PbBPO5 [P3121] ((10-10) in-plane biaxial strain of -1.2%) was studied in GGA-PBEsol, where its 50th-percentile optical transition energy equals 8.963 eV, its strain energy per atom equals 2.405 meV per atom and its mean in-plane normal stress in the tension-positive convention equals -2.493 GPa.
CdGeMg2O4 [Pmm2] was studied in rev-vdW-DF2, where its 50th-percentile optical transition energy equals 4.172 eV.
SiC2N4 [Pn-3m] ((111) in-plane biaxial strain of +3.6%) was studied in r2SCAN+rVV10, where its 50th-percentile optical transition energy equals 6.928 eV, its strain energy per atom equals -1.577 meV per atom and its mean in-plane normal stress in the tension-positive convention equals 2.671 GPa.
LaAlSiO5 [C2/c] was studied in r²SCAN, where its 50th-percentile optical transition energy equals 11.46 eV.
Within r²SCAN, α-WO3 [P4/ncc] (+0.75% strain applied along the [001] axis) is found to have a 50th-percentile optical transition energy of 5.190 eV, a strain energy per atom of 0.268 meV per atom and a uniaxial stress (tension positive) of 1.163 GPa.
ZnSb2SeSCl2 [Cm] (at the lattice parameters of HgSb2SeSCl2) was studied in r²SCAN, where its 50th-percentile optical transition energy equals 4.293 eV.
Sr2Ca2AsBiO [I4mm] was studied in GGA-PBEsol, where its 50th-percentile optical transition energy equals 3.432 eV.
Within r²SCAN, Sr3PbTi2O9 [P-3m1] (on the lattice of Sr3PbSn2O9) is found to have a 50th-percentile optical transition energy of 5.995 eV.
Within HSE06+BSE, LiSbO2 [P4/nmm] is found to have a 50th-percentile optical transition energy of 3.857 eV.
YCsO2 [P63/mmc] was studied in r²SCAN, where its 50th-percentile optical transition energy equals 9.437 eV.
Within r²SCAN, Pb3GeSe4 [I4/mmm] (at the lattice parameters of Pb3SnSe4) is found to have a 50th-percentile optical transition energy of 2.592 eV.
Within mBJ, the indium aluminum arsenide InAl2As3 [Cc] is found to have a 50th-percentile optical transition energy of 4.664 eV.
the sodium aluminum gallium fluoride Na4AlGaF10 [C2/m] ([100], [010] shear strain component = +5.4%) was studied in GGA-PBEsol, where its 50th-percentile optical transition energy equals 14.45 eV, its strain energy per atom equals 2.011 meV per atom and its shear stress equals 0.829 GPa.
the strontium titanium oxide SrTiO3 [Imma] was studied in MVS, where its 50th-percentile optical transition energy equals 6.341 eV.
the barium lithium antimonide BaLi4Sb2 [R-3m] was studied in GGA-PBEsol, where its 50th-percentile optical transition energy equals 2.972 eV.
the calcium silver antimonide CaAgSb [Pnma] ((001) in-plane biaxial strain of +0.5%) was studied in MVS, where its 50th-percentile optical transition energy equals 3.328 eV.